DFT results

the aqueous conversion of [Zr(C3H3O4)(OH)(H2O)4]²⁺ (pentagonal bipyramidal, singlet, ligand bound by 2 carboxyl O, protonated at carboxyl O) to [Zr(C3H3O4)(OH)(H2O)5]²⁺ (capped octahedral, singlet, ligand bound by 1 carboxyl O, protonated at carboxyl O), balanced by liquid water; ligand, in any protonation state: malonate
functional: LC-ωPBE-D3(BJ)/SMD//B3LYP-D4 with no outer waters
remark: not checked against measurements
standard Gibbs energy change at 25 °C: 15.2 kJ/mol

Ge, defect pair of phosphorus at a substitutional site and carbon at a substitutional site, μ_tot(q = 0) = 1 μB, μ_tot(q = -1) = 0 μB
functional: DD-r2SCAN
remark: the pair isn't bound at some charges; such barriers missed their lab check, and real ones can be far lower
Marcus capture barrier (electron capture at charge 0): 0.00 eV
Marcus capture barrier (hole capture at charge -1): 0.38 eV

amorphous In-Ga-Zn oxide (In:Ga:Zn = 1:4:1), O atom (bonded to 1 In, 1 Ga and 1 Zn at 1.89 to 2.07 Å), defect-free, quenched sample 3
functional: r²SCAN
remark: such values missed their lab check; a learned potential made the glass
quadrupole coupling C_Q of ¹⁷O: 4.93 MHz
field-gradient asymmetry η: 0.23

cubic ZnS, gold dopant on a zinc site, μ_tot(q = +1) = 2 μB, μ_tot(q = 0) = 1 μB
functional: HSE
transition level above valence band (+1/0): 0.23 eV
transition level below conduction band (+1/0): 3.14 eV

ScAl (#221), copper diffusing by the vacancy mechanism, on the Sc sublattice, in a pair with one Sc vacancy
functional: optB86b-vdW on r2SCAN geometries
remark: the same calculation in r2SCAN missed its lab check; the whole cell distorts, so it may depend on the cell's size; may not be converged with the cell's size; an upper bound
activation energy of diffusion at a fixed vacancy concentration: 1.50 eV

the aqueous conversion of [Ca(C2HO4)(H2O)6]⁺ (dodecahedral, singlet, ligand bound by 2 carboxyl O, protonated at carboxyl O) to [Ca(C2HO4)(H2O)7]⁺ (dodecahedral, singlet, ligand bound by 1 carboxyl O, protonated at carboxyl O), balanced by liquid water; ligand, in any protonation state: oxalate
functional: PBE0-D3(BJ)/SMD//B3LYP-D4 with no outer waters
remark: not checked against measurements
standard Gibbs energy change at 25 °C: 10.2 kJ/mol

initially bare NiSi(010), in the setting Pnma, whose b is the shortest axis, after adsorbing 0.9 N per nm², removal of one surface atom as Ni(g), 1.13 nm² cell
functional: r2SCAN+rVV10
remark: not checked against measurements; a rebuilt layer, which a real surface needn't reach; an upper bound; the starting surface has a lower form
removal energy (at the easiest site found, with any ligands taken from the surface): 6.21 eV

LiF (100) surface, ligand transfer F* + SiI(CH3)3 → I* + SiF(CH3)3, which hands I to a top Li atom (originally bonded to 5 F), lateral cell area of 1.18 nm²
functional: r2SCAN+rVV10
remark: this method missed its lab check on barriers; the product has a lower form
overall barrier (largest rise from any state to a later one, desorption included): 1.59 eV